Computed values

formula & case & method & remark & distance from the attacked Na to the leaving O [Å] & distance from the attacked Na to the molecule's N [Å] & distance from the molecule's N to the transferred H [Å] & distance from the leaving O to the transferred H [Å] \\
\hline
amorphous Na2Si2O5 & reaction Na-O + NH3 → Na-NH2 + H-O of one molecule with one Na-O bond, at one 2.27 Å bond picked for a low transition state, with the attacked Na bonded to 4 O, and the leaving O to 1 Si and 3 Na at angles of 88°, 120° and 139° to the bond, in the product & r2SCAN+rVV10 & a learned potential made the glass; other bonds change too & 4.00 & 2.44 & 3.05 & 0.97 \\